Simulation summary

1. Pb2SnSeTe2 (Imm2, orthorhombic): revTPSS (remark: doubtful: the gap is so narrow that the bands may be inverted) electron band mass 0.13 mₑ